First-principles data

MACE-MPA-0 (machine-learned potential) predicts that a (100)-oriented surface of Au (gold) (No. 139) (8.5 Å thick) has a surface formation energy of 0.98 J m-2. Measurements on Au (fcc, Fm-3m) find a mean surface energy of 1.4 J/m² (solid surface tension).